NbIO4F2 [P1] was studied in optB88-vdW (remark: doubtful: the cell and its end members may not have kept one structure), where its energy of mixing from IO2F and NbO2F in the Cc structure equals 2.996 meV/atom.